First-principles data

## P42/nmc tetragonal HfO₂, Mg on 6.25% of cation sites, compensating O vacancies on 3.12% of O sites, coherent with the (001) plane of the polar phase at 0% biaxial strain, in its own most stable orientation, one SQS supercell (Hf₃₀Mg₂O₆₂)
DFT-PBEsol results
remark: not checked against measurements; the tetragonal cell is distorted, and is tetragonal only on average
shortest pseudocubic lattice parameter: 5.023 Å
intermediate pseudo-cubic cell parameter: 5.053 Å
longest cell edge in the pseudocubic setting: 5.203 Å

## Ga/Ta-codoped ZrO₂ in the antipolar Pbca phase, 6.25 cation% Ga and 6.25 cation% Ta, fully relaxed Zr₂₈Ga₂Ta₂O₆₄ supercell, one special quasi-random structure
DFT-PBEsol results
remark: not checked against measurements
shortest pseudocubic lattice parameter: 4.996 Å
intermediate pseudo-cubic cell parameter: 5.051 Å
longest cell edge in the pseudocubic setting: 5.222 Å